r²SCAN predicts that neutral V_I in CsCaI3 (cesium calcium iodide) (space group R-3c) (30 atoms per supercell, pure elements as reference) has an E_f of 3.89 eV.
r²SCAN predicts that Pb_Al in Al1 In2 P1 Sb2 (space group I-4m2) (substituted fraction x = 1/5) has a lattice constant a of 4.426 angstrom, a c-axis lattice parameter of 18.84 angstrom, an average distance from the dopant site to its 4 nearest neighbors of 2.935 angstrom and a lattice volume change on a per-atom basis of 2.799 %.
r2SCAN+D3(BJ) gives a 2D slab of Ac1 Br1 F1 I1 (space group R3m) (1L) a formation energy from the elements of -3.09 eV atom⁻¹.
PBEsol gives neutral O_i in Co2 F6 Pb1 (space group P-31m) (27 atoms/cell) a total spin magnetic moment of the cell of 20 Bohr magnetons and a maximum site-projected spin moment of 2.664 Bohr magnetons.
SCAN+rVV10 predicts that CsAuClF2 (space group C2/m) (remark: doubtful) has a me* of 6.06 m_e.
PBEsol predicts that the (11-20) surface of RbMgSbBr6 (space group P312) (14.1 Å film) has a calculated direct band gap of 2.733 eV.
PET-OMat-S+D3(BJ) (machine-learned potential) gives Pb substituting for Bi (next to 3 S and 3 Te) in Bi3Sb3S4Te5 (space group P1) (1 in 6) a ΔE_sub of -0.15 eV.
r²SCAN gives a (110)-oriented surface of Al1 Pt1 Y2 (space group P4/mmm) (film 7.5 angstroms in thickness) a surface energy per unit area of 1.23 J/m^2.
r²SCAN predicts that a (11-20)-oriented surface of Al3 In1 P2 Sb2 (space group R3m) (film 8.4 angstroms in thickness) has an electron affinity χ of 4.03 eV.
HSE06 gives Cu_Fe in cubic BaFeO3 (space group Pm-3m) (substituted fraction x = 1/7) (remark: doubtful) a total spin magnetic moment of the cell of 21 Bohr magnetons.
r²SCAN gives In_Si (next to 4 C) in C2 Ge3 Si3 Sn2 (space group I-4m2) (substituted fraction x = 1/15) a lattice constant a of 3.764 angstrom, a c-axis lattice parameter of 26.81 angstrom, an average distance from the dopant site to its 4 nearest neighbors of 2.387 angstrom and a lattice volume change on a per-atom basis of 1.632 %.
PBEsol gives a (10-11)-oriented surface of Rh2 Sn4 Zn1 (space group R-3m) (film 3.7 angstroms in thickness) a work function of 4.30 eV.
r2SCAN+rVV10 predicts that the (100) surface of RbK2OsO4 (space group I-4m2) (6.3 Å film) has a maximum site-projected spin moment of 0.396 Bohr magnetons.
PBEsol gives Si1 Ti1 Zn1 Zr1 (space group F222) (remark: doubtful: the k-mesh, or the interpolation on it, may be too coarse) a lattice constant a of 5.738 angstrom and a cell parameter along the b axis of 5.745 angstrom.
HSE06 predicts that Sb_Si in In6 N8 Si1 Zn1 (space group P-42m) (substituted fraction x = 1/4) (remark: doubtful: the moment doesn't fit the electron count, so bands are partly filled on this k-mesh) has a calculated maximum bandgap in the neighbourhood of the Fermi energy of 0.564 eV, a calculated gap between the highest occupied and lowest unoccupied levels of 0.000 eV, a total spin magnetic moment of the cell of 0.502 Bohr magnetons and a maximum site-projected spin moment of 0.025 Bohr magnetons.
r2SCAN+D3(BJ) predicts that a 2D slab of ScCl (scandium monochloride) (space group R-3m) (thickness of 3 layers) has a mean nearest-neighbour distance of 2.569 angstrom, a thickness d from the bottommost to the topmost atom of 23.28 angstrom and an average interlayer distance d of 8.778 angstrom.